When a Ga atom (bonded to 5 O; 3.26 Å from the defect) at interstitial H (charge -1; as a hydroxyl; nearest metals Ga at 2.5 Å, In at 2.6 Å, In at 2.6 Å, Ga at 2.6 Å and In at 3.1 Å) in amorphous In-Ga-Zn-O (In:Ga:Zn = 3:1:1) is calculated with HSE06 on r2SCAN geometries (remark: such values missed their lab check; a learned potential made the glass; metals trap two of the electrons, and in HSE06 such forms are almost never as stable as charge +1), the ⁷¹Ga quadrupolar coupling constant C_Q is -24.4 MHz.
We ran r2SCAN on a Ga atom (bonded to 4 O at 1.80 to 1.84 Å) in amorphous In-Ga-Zn-O (In:Ga:Zn = 1:4:1) (defect-free quenched configuration #4) (remark: such values missed their lab check; a learned potential made the glass) and found that its ⁷¹Ga quadrupolar coupling constant C_Q is 12.3 MHz and its quadrupole asymmetry parameter η is 0.58.